Calculated properties

At the DFT-r2SCAN level, Ta2Nb4C3N3 (space group P3m1, No. 156) shows a calculated bandgap energy of 0.00 eV. According to DFT-r2SCAN, Pb4ZnS3Se2 (space group I4mm, No. 107) (in the unit cell of Pb4CdS3Se2) has a calculated bandgap energy of 0.62 eV.